Simulation summary

Compound	System	Theory	Calculated minimum direct band gap [eV]
Ge<sub>2</sub>SeTe	isolated sheet, uniaxial strain of -1% in the sheet plane, transverse to the shortest primitive vector	PBE0@PBE	1.692